DFT results

compound  space group  system  theory  remark  a_iso(⁹¹Zr) [MHz]
monoclinic O2Zr  -  complex formed by O-site C and Zr-site Nb, charge 0, spin 1/2, on the O site with 4 Zr at a mean 2.21 Å, about C1 symmetry, nucleus: Zr with 6 O at 2.04 to 2.32 Å and 1 C at 2.27 Å, 2.27 Å from the atom with the most spin  PBEsol on HSE06 geometries  hardly checked against measurements for such a metal; this charge is never the stable one; the isotropic part is numerically unsure by about 3 MHz; the isotropic part lacks core polarization  -21.2
HfZrO4  Pc  Co on Hf's site, polar orthorhombic phase, Hf and Zr in alternate (001) planes, charge -2, spin 3/2, about C1 symmetry, nucleus: Zr with 7 O at 1.98 to 2.29 Å, 3.6 Å from the atom with the most spin  PBEsol on HSE06 geometries  hardly checked against measurements for such a metal; the isotropic part is numerically unsure by about 3 MHz; the isotropic part lacks core polarization  -0.91